Li2V7Si4S16 [Pm] | r2SCAN+rVV10 (remark: the magnetic order is undecided) | maximum local magnetic moment: 2.37 μB | μ_0M_s: 0.07 T | energy of the lowest non-ferromagnetic order relative to the ferromagnetic state: -37 meV per magnetic atom
NiRh2S4 [Fd-3m] | r²SCAN (remark: the magnetic order is undecided) | maximum local magnetic moment: 0.62 μB | μ_0M_s: 0.00 T | absolute spin polarisation at the Fermi level: 0.00 % | energy of the lowest non-ferromagnetic order relative to the ferromagnetic state: -7 meV per magnetic atom
FeOF [Pbam] | r2SCAN+U | maximum local magnetic moment: 3.88 μB | μ_0M_s: 0.00 T | energy of the lowest non-ferromagnetic order relative to the ferromagnetic state: -218 meV per magnetic atom [measured: FeOF (tetragonal, P42/mnm): ordered moment = 4.8 μB (for Fe, neutron diffraction)]
Ti₉V₉Zn₁₇Ga₃₇ [Immm] | r²SCAN | maximum local magnetic moment: 1.88 μB | μ_0M_s: 0.00 T | absolute spin polarisation at the Fermi level: 0.00 % | energy of the lowest non-ferromagnetic order relative to the ferromagnetic state: -59 meV per magnetic atom
YTcSi2 [Cmcm] | r²SCAN (remark: the magnetic order is undecided) | maximum local magnetic moment: 0.30 μB | μ_0M_s: 0.05 T | absolute spin polarisation at the Fermi level: 25 % | energy of the lowest non-ferromagnetic order relative to the ferromagnetic state: 0.0 meV per magnetic atom
Ba₁₂MoSn₄P₁₁ [P1] | r2SCANh (remark: the magnetic order is undecided) | maximum local magnetic moment: 2.10 μB | μ_0M_s: 0.04 T | energy of the lowest non-ferromagnetic order relative to the ferromagnetic state: 1 meV per magnetic atom
Co₂NiAl₃ [P3̄m1] | r²SCAN | maximum local magnetic moment: 0.83 μB | μ_0M_s: 0.26 T | absolute spin polarisation at the Fermi level: 38 % | energy of the lowest non-ferromagnetic order relative to the ferromagnetic state: 22 meV per magnetic atom
CeSbSe [P4/nmm] | r²SCAN (remark: the magnetic order is undecided) | maximum local magnetic moment: 0.90 μB | μ_0M_s: 0.12 T | absolute spin polarisation at the Fermi level: 86 % | energy of the lowest non-ferromagnetic order relative to the ferromagnetic state: 0.8 meV per magnetic atom
Ca₁₃Pb₂Ti₁₅Tc₂O₄₈ [P1] | r²SCAN | maximum local magnetic moment: 2.18 μB | μ_0M_s: 0.08 T
Cu3B2O6 [Cmmm] | r2SCAN+U+rVV10 | maximum local magnetic moment: 0.74 μB | μ_0M_s: 0.00 T | energy of the lowest non-ferromagnetic order relative to the ferromagnetic state: -17 meV per magnetic atom
Ta₃Co₁₆ [P6₃/m] | r²SCAN | maximum local magnetic moment: 1.96 μB | μ_0M_s: 0.89 T | absolute spin polarisation at the Fermi level: 41 %
V₅S₉ [C2] | r²SCAN (remark: the magnetic order is undecided) | maximum local magnetic moment: 1.79 μB | μ_0M_s: 0.28 T | absolute spin polarisation at the Fermi level: 90 % | energy of the lowest non-ferromagnetic order relative to the ferromagnetic state: -1 meV per magnetic atom